DFT results

We ran DFT (PBEsol) on ordered In0.2Ga0.2Al0.6As in Imm2 and found that its longitudinal speed of sound in a polycrystal is 5.121 km/s, its transverse speed of sound in a polycrystal is 2.872 km/s and its elastic Debye temperature is 330.8 K.
We ran hybrid DFT (HSE06) on TaNiCu2 in P4/mmm and found that its energy of formation is 0.17 eV/atom.